At the HSE06 hybrid DFT level, Y on Hf's site next to a vacancy of O in HfZrO4 (space group Pc) (an ordered alloy, in its lowest form at each charge) (remark: not checked against measurements) shows a lowest principal value of the elastic dipole tensor for q = +1, E$_{F}$ = E$_{VBM}$ (positive = expansive) of 4.0 eV, an intermediate principal component of the defect elastic dipole in charge state +1, Fermi energy at the valence-band maximum, positive for a defect that expands the host of 6.7 eV and a P$_{max}$(q = +1, E$_{F}$ = E$_{VBM}$), largest eigenvalue of the elastic dipole tensor (positive = expansion) of 10.7 eV.
According to DD-r²SCAN, a substitutional vanadium impurity at the germanium site in rutile GeO$_{2}$ (in its lowest form at each charge) (remark: the supercell may bias an open shell's anisotropy; not checked against measurements) has a lowest eigenvalue of the elastic dipole tensor in charge state 0 (positive for lattice expansion) of 1.2 eV, an intermediate eigenvalue of the elastic dipole tensor in charge state 0 (positive for lattice expansion) of 2.6 eV and a maximum eigenvalue of the elastic dipole tensor P$_{ij}$ for q = 0 (positive = expansive) of 5.3 eV.
At the HSE06 hybrid DFT level, Os on Al's site in alpha-Al2O3 (space group R-3c) (in its lowest form at each charge) (remark: not checked against measurements) shows a lowest principal value of the elastic dipole tensor for q = -1, E$_{F}$ = E$_{VBM}$ (positive = expansive) of 8.9 eV, an intermediate principal component of the defect elastic dipole in charge state -1, Fermi energy at the valence-band maximum, positive for a defect that expands the host of 17.3 eV and a P$_{max}$(q = -1, E$_{F}$ = E$_{VBM}$), largest eigenvalue of the elastic dipole tensor (positive = expansion) of 17.3 eV.
At the HSE06 hybrid DFT level, an aluminum–bismuth defect pair (Al$_{Ge}$–Bi$_{Ge}$) in Ge (in its lowest form at each charge) shows a lowest eigenvalue of the elastic dipole tensor in charge state 0 (positive for lattice expansion) of 7.5 eV, an intermediate eigenvalue of the elastic dipole tensor in charge state 0 (positive for lattice expansion) of 8.1 eV and a maximum eigenvalue of the elastic dipole tensor P$_{ij}$ for q = 0 (positive = expansive) of 8.1 eV.